DFT results

According to r2SCAN+rVV10, Na2ZnH4 in I4/mmm has an average volume per atom of 10.8 Å3/atom.
At the HSE06 level, Ba2TiTeO6 in Fm-3m shows an average volume per atom of 14.1 Å3/atom.